First-principles data

We ran LAK ΔSCF on r2SCAN geometries on a Zn atom (neighbours O at 1.95, 1.99 and 2.03 Å; H at 1.65 Å; nearest metal Ga at 2.74 Å; 1.65 Å from the defect) at an O vacancy holding one H (charge -1; as H on metal; the missing O was bonded to 2 Ga and 1 Zn; nearest metals Ga at 1.4 Å, Ga at 1.4 Å, Zn at 1.9 Å, Ga at 3.8 Å and In at 3.8 Å) in amorphous InGaZnO4 of low density (5.24 g/cm³) (remark: not checked against measurements; a learned potential made the glass; metals trap two of the electrons, and in HSE06 such forms are almost never as stable as charge +1; without the cell's charged background, about 0.2 eV higher per unit of positive charge) and found that its core-electron binding energy shift ΔCEBE of Zn 2p from the Zn mean in the defect-free film is -0.01 eV.